First-principles data

Calculations on CuBe2InSe4 (space group I-42m) (wavelength: 470, thickness: 400, diameter: 20, bias: 0.8, gap: HSE06, bands: semilocal) with HSE06, with r²SCAN's spin-orbit correction yield a computed energy gap of the photodiode's absorbing layer of 2.17 eV. Calculations on NaLiZn$_4$In$_2$Te$_8$ (space group Pm, no. 6) with HSE06, with r²SCAN's spin-orbit correction yield a computed energy gap of the photodiode's absorbing layer of 1.77 eV. Calculations on Sr$_3$Sn$_4$S$_5$ (space group R$\bar{3}$m, no. 166) (wavelength: 980, thickness: 1500, diameter: 20, bias: 2, gap: HSE06, bands: hse06) with HSE06, with r²SCAN's spin-orbit correction yield a computed energy gap of the photodiode's absorbing layer of 0.58 eV. With HSE06, with r²SCAN's spin-orbit correction, we obtain for RuTeSe (space group P2$_1$3, no. 198) (wavelength: 670, thickness: 2500, diameter: 30, bias: 5, gap: HSE06, bands: semilocal) a computed energy gap of the photodiode's absorbing layer of 1.23 eV. Calculations on rock-salt barium monoselenide (space group Fm$\bar{3}$m, no. 225) (wavelength: 355, thickness: 2000, diameter: 80, bias: 5, gap: HSE06, bands: semilocal) with HSE06, with r²SCAN's spin-orbit correction yield a computed energy gap of the photodiode's absorbing layer of 2.67 eV. With HSE06, with r²SCAN's spin-orbit correction, we obtain for HgZn$_5$Se$_3$S$_3$ (space group Pmm2, no. 25) (wavelength: 405, thickness: 500, diameter: 20, bias: 1.2, gap: HSE06, bands: semilocal) a computed energy gap of the photodiode's absorbing layer of 1.66 eV. With HSE06, with r²SCAN's spin-orbit correction, we obtain for cubic yttrium sesquioxide (wavelength: 193, thickness: 2000, diameter: 50, bias: 3, gap: HSE06, bands: semilocal) a computed energy gap of the photodiode's absorbing layer of 5.65 eV. With HSE06, with r²SCAN's spin-orbit correction, we obtain for LuYGaSbO$_7$ (space group P4$_1$22, no. 91) a computed energy gap of the photodiode's absorbing layer of 4.21 eV. With HSE06, with r²SCAN's spin-orbit correction, we obtain for SrBi$_2$Se$_4$ (space group R$\bar{3}$m, no. 166) a computed energy gap of the photodiode's absorbing layer of 0.58 eV. Calculations on ordered Ba$_{0.8}$Sr$_{0.2}$O (space group Cmcm, no. 63) (wavelength: 248, thickness: 2000, diameter: 80, bias: 5, gap: HSE06, bands: semilocal) with HSE06, with r²SCAN's spin-orbit correction yield a computed energy gap of the photodiode's absorbing layer of 3.40 eV. Calculations on In2Si2O7 (space group P21/c) (wavelength: 248, thickness: 2000, diameter: 80, bias: 5, gap: HSE06, bands: semilocal) with HSE06, with r²SCAN's spin-orbit correction yield a computed energy gap of the photodiode's absorbing layer of 4.51 eV. With HSE06, with r²SCAN's spin-orbit correction and a shift set by hand, we obtain for MgGeAs2 (space group I-42d) (wavelength: 670, thickness: 2500, diameter: 30, bias: 5, gap: HSE06, bands: semilocal, shift: 0.11) (remark: with an input set by hand) a computed energy gap of the photodiode's absorbing layer of 1.63 eV. Calculations on MgAl2S4 (space group I-4) (wavelength: 248, thickness: 2000, diameter: 50, bias: 3, gap: HSE06, bands: semilocal) with HSE06, without spin-orbit coupling yield a computed energy gap of the photodiode's absorbing layer of 4.44 eV. With HSE06, without spin-orbit coupling, we obtain for Ho$_4$In$_2$O$_9$ (space group Cmc2$_1$, no. 36) (wavelength: 213, thickness: 1200, diameter: 40, bias: 3, gap: HSE06, bands: semilocal) (remark: 4f levels left out) a computed energy gap of the photodiode's absorbing layer of 3.86 eV. Calculations on InTeSe (space group P2$_1$/c, no. 14) with HSE06, with r²SCAN's spin-orbit correction yield a computed energy gap of the photodiode's absorbing layer of 1.33 eV. With HSE06, with r²SCAN's spin-orbit correction, we obtain for Ba2MgH2O2 (space group I4/mmm) (wavelength: 248, thickness: 2000, diameter: 50, bias: 3, gap: HSE06, bands: semilocal) a computed energy gap of the photodiode's absorbing layer of 4.32 eV.